Calculated properties

the aqueous cleavage of the Ge-Si bond of Ge(SiH3)3-SiH3 (a cluster model of SiGe) by OH⁻ with N(CH3)4⁺, 3 further explicit waters, etchant at 1 mol/L, its parts already together, direct path with no adduct by PBE0-D3(BJ)/SMD//B3LYP-D4 (remark: this method missed its lab check; the change with temperature is unreliable; ωB97M-V's barriers for Ge and SiGe are far above those from measured etch rates) => log10 of the Eyring rate per bond in s⁻¹ (80 °C, 1 mol/L of preassociated etchant) -7.1
aluminum nitride, Zn<sub>Al</sub>–V<sub>N</sub> center, overall spin moment 0 μB when the defect charge is 0, 1 μB when it is -1 by HSE06 hybrid DFT (remark: such values missed their lab check) => relaxation energy (charge 0, from the geometry of charge -1) 0.88 eV, Huang Rhys factor (charge 0, from the geometry of charge -1) 19, effective phonon energy (charge 0, along the 0/-1 configuration coordinate) 40 meV, relaxation energy (charge -1, from the geometry of charge 0) 0.82 eV, Huang Rhys factor (charge -1, from the geometry of charge 0) 17, effective phonon energy (charge -1, along the 0/-1 configuration coordinate) 41 meV
tetragonal STO, V<sub>Ti</sub> center, overall spin moment 1 μB when the defect charge is -3, 0 μB when it is -4 by HISS (remark: one charge is never the lowest (negative U); depends on the cell's size; may include a distortion of the host itself; such barriers missed their lab check, and real ones can be far lower) => classical capture barrier from the configuration-coordinate curves (electron capture at charge -3) 0.19 eV
C–SiI bond scission in cyclo[C(CH<sub>3</sub>)(SiI)CHCHCHCH]* giving (MeCp)* + SiI* on Si-terminated HfSi(210) (lattice axes b < c < a) by harmonic transition-state theory on rev-vdW-DF2 (remark: this method missed its lab check on barriers) => log10 of the forward rate constant in s⁻¹ (200 °C) 7.1, log10 of the forward rate constant in s⁻¹ (300 °C) 8.2, log10 of the forward rate constant in s⁻¹ (400 °C) 8.9, log10 of the backward rate constant in s⁻¹ (300 °C, per site at unit coverages) 4.6